Simulation summary

Crystal & Symmetry & System & Theory & Remark & Result \\
\hline
Ir3Ti2Ca & P4/mmm & neutral Ir self-interstitial (Ir_i), 54-atom cell & r2SCAN & doubtful & mean density of states in a window of roughly ±0.4 eV centred on E_F 0.504 states/eV per atom \\
Pd6NbMg & P4/mmm & neutral Mg vacancy (V_Mg), 32-atom cell & BEEF-vdW & - & mean density of states in a window of roughly ±0.4 eV centred on E_F 0.660 states/eV per atom \\
CrMo4 & I4/m & neutral Mo vacancy (V_Mo), 25-atom cell & TM & - & mean density of states in a window of roughly ±0.4 eV centred on E_F 0.717 states/eV per atom \\
IrTiGe & P-62c & - & SCAN+rVV10 & - & mean density of states in a window of roughly ±0.4 eV centred on E_F 0.374 states/eV per atom \\
FeRu5Sc6 & Immm & neutral Fe antisite on the Ru site (Fe_Ru) (site 3 of 3), 24-atom cell & HSE06 & - & mean density of states in a window of roughly ±0.4 eV centred on E_F 0.407 states/eV per atom; spin polarization around the Fermi energy -11.39 %; total spin moment m_s of the cell 7.488 μ_B; largest local magnetic moment (spin contribution) 3.092 μ_B \\
Tl3Sr5 & Fmmm & - & mTASK & - & mean density of states in a window of roughly ±0.4 eV centred on E_F 0.827 states/eV per atom \\
Ni4YGe & Cmmm & - & LDA & - & mean density of states in a window of roughly ±0.4 eV centred on E_F 0.684 states/eV per atom \\
Cu4TiMg & P4/mmm & - & AM05 & - & mean density of states in a window of roughly ±0.4 eV centred on E_F 0.590 states/eV per atom; spin polarization around the Fermi energy 3.39 %; largest local magnetic moment (spin contribution) 0.157 μ_B \\